Computed values

formula & symmetry & system & theory & remark & ΔE_sub [eV] \\
\hline
AlB2-type hafnium diboride & - & Ga(B), 1 of 16 replaced & rSCAN & doubtful: it includes the strain energy of another functional's geometry & 3.3 \\
D022 vanadium trialuminide & I4/mmm, No. 139 & In(Al) (site 1 of 2), 1 of 27 replaced & vdW-DF & doubtful: it includes the strain energy of another functional's geometry & 1.5 \\
WN (tungsten mononitride) & P63mc, No. 186 & Ga(W), 1 of 18 replaced & SevenNet-0 (machine-learned potential) & - & 0.1 \\
ordered Ge1.5Si1.5N4 & P-6, No. 174 & Al(Ge), 1 of 6 replaced & PBEsol & - & -1.1 \\
B1 aluminium nitride & - & Pb(Al), 1 of 27 replaced & MACE-MPA-0 (machine-learned potential) & - & 8.6 \\
Ge3As4 & P31c, No. 159 & C(As) (site 2 of 4), 1 of 16 replaced & PBE & doubtful: it includes the strain energy of another functional's geometry & 2.1 \\
WGeSi & C2/m & Sb substituting for Ge, 1 in 12 & r²SCAN & - & 1.5 \\
ordered SnS1.5Se0.5 & Imm2, No. 44 & As(Se), 1 of 4 replaced & revPBE & doubtful: it includes the strain energy of another functional's geometry & 1.5 \\